Calculated properties

formula; symmetry; case; method; remark; result
amorphous Ga2O3; -; "12 non-hydroxyl O atoms (those within 4 Å of the defect) at interstitial H (charge -1; as a hydroxyl; nearest metals Ga at 2.6 Å, Ga at 2.6 Å, Ga at 2.8 Å, Ga at 2.8 Å and Ga at 2.9 Å)"; r²SCAN; "not checked against measurements; a learned potential made the glass; metals trap two of the electrons, and in HSE06 such forms are almost never as stable as charge +1; without the cell's charged background, about 0.2 eV higher per unit of positive charge"; average initial-state O 1s core-level binding energy shift relative to the same atoms in the defect-free structure -0.06 eV
clean tungsten (110) surface; -; "tricarbonyl(cycloheptatriene)molybdenum adsorbed on a full inhibitor layer of trimethoxy(propyl)silane (bound by Si(nPr)(OMe)3 → SiC5H13O2* + CH2O* + ½ H2; 2.0 per nm²), surface cell area 1.48 nm²"; r2SCAN+rVV10; not checked against measurements; energy change on adsorption of the intact molecule (negative if bound) -0.88 eV
the 180° domain wall on (10-10) in wurtzite BeO; -; the zigzag inversion boundary IDB*, at -4% biaxial strain across the polar axis; r²SCAN; not checked against measurements; "γ_DW 252.7 mJ/m²; domain-wall migration barrier per unit area 664.4 mJ/m²; polarization difference across the domain wall 274.1 μC cm⁻²"
clean Si(001)-2×1, strained by +3.0% in its plane, with its top layer of Bi; -; reaction 2 Bi (top layer) → Bi2(g) + a dimer vacancy (desorption of a group V dimer) at the two atoms of one dimer (bare Bi and bare Bi), 2.51 nm² cell; rev-vdW-DF2//r2SCAN+rVV10; "not checked against measurements; for the first to leave a perfect terrace; its electronic state is in doubt; no saddle was found"; E_act 4.26 eV
first intermediate (IM1) of the aqueous Ga(OH)2(H2O)-SbH2 + HCl reaction (Ga–Sb cleavage, GaSb cluster model); -; "3 further explicit waters, etchant at 1 mol/L, its parts already together, a path on which the metal first binds the new group; at this point: with the bond whole and a new group other than water on the metal"; B3LYP-D4/C-PCM; -; "Ga–Sb_LG distance (LG: leaving group) 2.624 Å; gallium–chlorine distance in the new bond 2.261 Å; ∠(new ligand–central atom–leaving group) 118 degrees"
cubic yttria; -; complex formed by a vacant O site and a vacant O site, global-minimum configuration found for each charge state; HSE06; "the supercell may bias an open shell's anisotropy; not checked against measurements"; "ε(+1/0) − E_VBM at ΔV/V = -1.5% (hydrostatic) 4.583 eV; ε(+1/0) − E_VBM at ΔV/V = +1.5% (hydrostatic) 4.571 eV; (+1/0) transition level above the valence band maximum under -2% biaxial (001) in-plane strain, for the lowest-energy orientation 4.566 eV; (+1/0) transition level above the valence band maximum under +2% biaxial (001) in-plane strain, for the lowest-energy orientation 4.509 eV; Fermi level above E_V at which the stable charge state changes between +1 and 0, for the lowest-energy defect orientation at -1% strain under uniaxial stress along [110] 4.599 eV; Fermi level above E_V at which the stable charge state changes between +1 and 0, for the lowest-energy defect orientation at +1% strain under uniaxial stress along [110] 4.572 eV"
isolated system of one neutral helium atom and one neutral chlorine atom; -; lowest-lying state found, measured from the free-atom dissociation limit; scalar-relativistic CCSD(T); not checked against measurements; "interaction energy at a separation of 0.6 Å 67.68 eV; interaction energy at a separation of 0.7 Å 40.01 eV; interaction energy at a separation of 0.8 Å 25.24 eV; interaction energy at a separation of 0.9 Å 17.22 eV; interaction energy at a separation of 1 Å 12.17 eV; interaction energy at a separation of 1.1 Å 8.677 eV"
the gas-phase dissociative electron attachment e⁻ + ZrH2F2 → ZrH2F⁻ + F; -; -; ωB97M-V//ωB97X-D3(BJ); "not checked against measurements; a ground state's spin is unsure"; thermochemical threshold E_th(0 K) 6.16 eV
IrAl(110) slab with one Ge atom substituted at the Ir site 0.3 Å below its Al/Ir-terminated surface; -; -; rev-vdW-DF2; this method missed its lab check on pure metals; "E_f(Ge_Ir) with respect to solid Ge and Ir 0.85 eV; energy of the impurity at this site relative to the same kind of site 4.4 Å deep (negative means more stable here) -2.41 eV"
the gas-phase ion-pair formation e⁻ + AlF3(NCMe) → AlF3⁻ + MeCN⁺ + e⁻; -; NCMe: acetonitrile; r2SCAN-D4//ωB97X-D3(BJ); not checked against measurements; thermochemical threshold E_th(0 K) 12.01 eV
reaction MoO(PhEt)* → MoO* + PhEt* on Mo(321); -; PhEt: ethylbenzene; harmonic transition-state theory on RPBE//rev-vdW-DF2; -; "base-10 logarithm of the forward reaction rate constant in s⁻¹ at 200 °C 6.6; base-10 logarithm of the forward reaction rate constant in s⁻¹ at 300 °C 7.7; base-10 logarithm of the forward reaction rate constant in s⁻¹ at 400 °C 8.4; log10 k_b (s⁻¹ per site, unit coverages) at 300 °C 6.3"
zirconium disilicide (ZrSi2); Cmcm; substitutional Zr on the Si sublattice paired with a single Si vacancy; RPBE + transition-state theory with r2SCAN vibrations; "the same calculation in r2SCAN missed its lab check on diffusion in compounds; a lower path may exist"; log10(D_defect,a / cm² s⁻¹) at 300 °C -20.0
polar orthorhombic (Pca21) HfO2 with Ce on 6.25% of the cation sites, with the dopants filling adjacent cation planes in turn, normal to the polar phase's b axis; -; stress-free, Hf30Ce2O64 cell, single domain, axis 1 the long one and 3 along the polarization as counted from fluorite; HSE06; not checked against measurements; "d33 -2.0 pm/V; d31 -3.9 pm/V; d32 -1.5 pm/V; d15 -3.3 pm/V; d24 5.6 pm/V; clamped-film piezoelectric coefficient d33,f along c -3.56 pm/V"
Si2Cl6 adsorbed on the hydroxylated (110) surface of rutile SnO2 carrying 4.7 terminal and 4.7 bridging OH per nm²; -; coverage 0.78 per nm², reacted: split into SiOCl3 (with O from the surface, unbound), SiCl2 (on O) and Cl (on Sn), 1 Si-Si and 1 Si-Cl bonds opened; rev-vdW-DF2//r2SCAN+rVV10; "not checked against measurements; electrons probably enter the slab's conduction band, so it's sensitive to the cell and method; depends on the slab's thickness; other products may be lower"; energy change on reactive adsorption of the gas-phase molecule (negative if exothermic) -3.62 eV
Si4O5N2 film on the Si(001) substrate; -; "N atom (bonded to 1 H at 1.05 Å and 3 Si at 1.84 to 1.89 Å; bonded to the added H; 0.1 Å into the amorphous Si4O5N2 from the interface) at interstitial H (charge +1; at the interface) in a stack"; PBEsol ΔSCF on HSE06 geometries; "atoms' shifts narrowly missed their lab check; one small model of the interface"; "N 1s binding energy shift relative to the average inside the defect-free amorphous Si4O5N2 1.45 eV; initial-state N 1s CLS vs. the mean line of the defect-free a-Si4O5N2 interior 2.23 eV; final-state shift ΔE_FS(N 1s) vs. the mean line inside a-Si4O5N2 without the defect -0.78 eV"
an O vacancy in a stack of monoclinic HfO2(001) between TiN(111) electrodes; -; 4.7 Å from the electrode's outer plane at interface 2, in the monoclinic HfO2, at a site bonded to 3 Hf, 6.3×10¹³ per cm²; LAK; one site in one model; "defect charge state with E_F aligned to the electrode Fermi level 0.00 e; change in the electrode's Bader electron count caused by the defect -0.05"
isolated system of one neutral chromium atom and one neutral bromine atom; -; lowest-lying state found, measured from the free-atom dissociation limit; scalar-relativistic LDA; not checked against measurements; "interaction energy at a separation of 0.6 Å 779.0 eV; interaction energy at a separation of 0.7 Å 471.0 eV; interaction energy at a separation of 0.8 Å 289.9 eV; interaction energy at a separation of 0.9 Å 178.5 eV; interaction energy at a separation of 1 Å 111.2 eV; interaction energy at a separation of 1.1 Å 70.83 eV"
B2 CdCa; Pm-3m; -; RPBE + Boltzmann transport with electron-phonon scattering; the same calculation in r2SCAN missed its lab check; "ρ_ph(295 K) 10.5 μΩ cm; EMFP at 295 K (ρλ product / phonon-limited resistivity) 10.6 nm"
non-crystalline SiO2 with 4.1 surface OH groups per square nanometer; -; "reaction [C4H9O3P]H* + Hf(NMe2)4 → [C4H9O3P]Hf(NMe2)3* + HNMe2 (Hf(NMe2)4 = tetrakis(dimethylamido)hafnium) at a full inhibitor layer of butylphosphonic acid (bound by BuPO3H2 + OH* → PC4H10O3* + H2O; 3.4 per nm²), surface cell area 1.45 nm²"; HSE06-D3(BJ)//r2SCAN+rVV10; "not checked against measurements; a chelated product may be lower; one patch of a glass that a learned potential made; the slab has a lower form"; "ΔE, separated reactants → adsorbed products -2.35 eV; energy of the separated products relative to the separated reactants -1.85 eV"
Si44N62H26 supercell representing amorphous SiN:H with 20 at% H; -; reaction Si-H + HBr → Si-Br + H2 of one molecule with one Si-H bond, single representative site, d(Si–H) = 1.48 Å, attacked Si coordination: 2 H + 2 N, leaving H coordination: 1 Si; r2SCAN+rVV10; the glass is a bond-switching model; "zero-point shift in the energy of the molecular precursor state at the bond (free gas and empty glass as reference) 0.06 eV; ΔE_ZPE for the reaction of the free gas with the empty glass, with the by-product removed to the gas phase -0.10 eV"
Al- and V-codoped o-HfO2 (Pca2₁), Al at 6.25% and V at 6.25% of the cation sublattice; -; relaxed lattice parameters and positions (zero stress), one Hf28Al2V2O64 SQS, no configurational averaging; r²SCAN; -; "one third of the trace of the static dielectric tensor at fixed strain 30.1; κ along the long axis a (static, fixed strain) 20.3; clamped static relative permittivity along b 32.7; static dielectric constant along the polar c axis at fixed strain 37.2"
gaseous Ru(CH3)Cp(CO)2; -; -; ωB97X-D3(BJ); -; permanent electric dipole moment (μ) 3.07 D
a single Ti adatom on bare Si(100), with buckled dimers (p(2×2)); -; -; HSE06+D3(BJ)//r2SCAN+rVV10; "the same calculation in r2SCAN+rVV10 missed its lab check on metal adatoms; D3's coefficients switch near this geometry"; E_ad, free-atom reference (negative for exothermic adsorption) -4.525 eV
aqueous cleavage of the Sn-O bond of Sn(OH)3-OGa(OH)2(H2O) (a cluster model of an oxide of In, Ga, Zn or Sn, such as IGZO or ITO) by HF with H3O⁺; -; explicit solvation by 3 extra waters, 1 molar etchant in preassociated form, bond from metal to entering group formed first; ωB97M-V/C-PCM//B3LYP-D4; "this method missed its lab check; in ωB97M-V/SMD it lies below a neighboring minimum, so is no barrier from that side; includes the metal's uptake of water; the metal may hold too few waters; forms with a further bridge, which can be much lower, were left out"; Gibbs free energy of TS2 (2 H transfers) relative to the separated reactants at 25 °C -70.2 kJ mol⁻¹